First-principles data

A surface In atom (bonded to 3 P, and to N of the adsorbate; 2.4 Å below the adsorbate-free surface's top heavy atom) beside reacted NF3 (split into N (on In and P), 2 × F (on P) and F (on In)) on clean InP(110) (coverage = 0.68/nm2) was studied in r2SCAN ΔSCF on r2SCAN+rVV10 geometries (remark: its lab check passed, but had no case like this; other products may be lower), where its In 3d5/2 core-level shift with respect to the substrate line equals 0.21 eV, its In 3d5/2 initial-state shift vs. the substrate line equals 0.05 eV and its final-state (screening) contribution to the In 3d5/2 binding energy shift from the substrate line equals 0.16 eV.
Within RPBE ΔSCF on r2SCAN+rVV10 geometries, an In atom (bonded to 3 Co of the surface) of reacted InCl3 (split into In (on Co) and 3 × Cl (on Co)) on bare Co(0001) (coverage 1.19 per nm²) (remark: not checked against measurements; other products may be lower) is found to have an E$_B$(In 3d5/2) + Φ(adsorbate-free surface) − E$_B$(In 3d5/2 of In bonded to 3 Cl in gas-phase InCl$_3$) of -4.37 eV.
A surface In atom (bonded to 5 O, and to F of the adsorbate; 1.0 Å below the adsorbate-free surface's top heavy atom; one of 2 alike) beside intact adsorbed MoF6 on adsorbate-free In$_2$O$_3$(111) in the bixbyite structure (coverage = 0.56/nm2) was studied in r2SCAN ΔSCF on r2SCAN+rVV10 geometries (remark: its lab check passed, but had no case like this; partly dissociated, with a bond stretched by over 18%; at best metastable, as a reacted form is lower; a bond of the surface opens), where its In 3d5/2 core-level shift with respect to the substrate line equals 0.14 eV, its In 3d5/2 initial-state shift vs. the substrate line equals -0.06 eV and its final-state (screening) contribution to the In 3d5/2 binding energy shift from the substrate line equals 0.20 eV.
Within r2SCAN ΔSCF on r2SCAN+rVV10 geometries, an In atom (bonded to 3 N, and to O of the surface) of intact adsorbed In(NMe2)3 on hydroxylated α-Al2O3(0001), with 15.3 bridging OH per nm² (coverage 0.73 per nm²) (remark: not checked against measurements) is found to have a core-level In 3d5/2 binding-energy shift (relative to In bonded to 3 N in gaseous In(NMe2)3) of -1.00 eV, an initial-state part of the In 3d5/2 shift (relative to In bonded to 3 N in gaseous In(NMe2)3) of -0.28 eV and a final-state (screening) part of the In 3d5/2 shift (relative to In bonded to 3 N in gaseous In(NMe2)3) of -0.72 eV.
Within r2SCAN ΔSCF on r2SCAN+rVV10 geometries, an In atom (bonded to 3 N, and to O of the surface) of intact adsorbed In(NMe2)3 on amorphous InGaZnO4 with 6.9 OH per nm² (coverage 0.86 per nm²) (remark: its lab check passed, but had no case like this; one small patch, and a learned potential made the glass; the surface is metastable, as it has a lower form) is found to have an In 3d5/2 core-level shift with respect to the substrate line of 1.18 eV, an In 3d5/2 initial-state shift vs. the substrate line of 1.19 eV and a final-state (screening) contribution to the In 3d5/2 binding energy shift from the substrate line of -0.01 eV.
Within r2SCAN ΔSCF on r2SCAN+rVV10 geometries, an In atom (in Cl3In; bonded to 3 Cl, and to Ge of the surface) of reacted InCl3 (inserted into a surface Ge-Si bond) on Si$_{0.5}$Ge$_{0.5}$(100)-(2×1) with the dangling bond of every dimer atom saturated by one H (coverage = 0.82/nm2) (remark: not checked against measurements; one random arrangement of the alloy; other products may be lower) is found to have an In 3d5/2 core-level shift with respect to In bound to 3 Cl atoms in gaseous InCl$_3$ of -3.70 eV, an In 3d5/2 CLS in the initial-state approximation, relative to In bonded to 3 Cl in an isolated InCl$_3$ molecule of -1.58 eV and an In 3d5/2 final-state shift (screening part only) vs. In bonded to 3 Cl in InCl$_3$(g) of -2.12 eV.
An In atom (in C2H6In; bonded to 2 C, and to 2 O of the surface) of the adsorbed product of the step O-H* + InMe3 → O-InMe2* + CH4 on Ge(100)-(2×1) slab with one OH at the same end of every dimer in a row and one H at the opposite end (coverage = 0.78/nm2) was studied in PBEsol ΔSCF on r2SCAN+rVV10 geometries (remark: not checked against measurements; the product may have lower forms), where its core-level shift (CLS) of In 3d5/2 relative to indium coordinated by 3 C in a free trimethylindium molecule equals -1.36 eV.
An In atom (in C6H18ClInSbSi2; bonded to Cl and Sb, and to 2 O of the surface) of the adsorbed product of the step O-InCl2* + Sb(SiMe3)3 → O-InCl(Sb(SiMe3)2)* + SiMe3Cl (earlier: InCl3 monomer binds at O-H and loses Cl as HCl) on (101) surface of α-cristobalite SiO$_2$ with a single-silanol density of 4.9 nm⁻² (coverage = 0.61/nm2) was studied in r2SCAN ΔSCF on r2SCAN+rVV10 geometries (remark: not checked against measurements; the product may have lower forms; less sure, as electrons probably drifted into a level that the hole pulls down), where its In 3d5/2 core-level shift with respect to In bound to 3 Cl atoms in gaseous InCl$_3$ equals -2.50 eV and its In 3d5/2 final-state shift (screening part only) vs. In bonded to 3 Cl in InCl$_3$(g) equals -1.28 eV.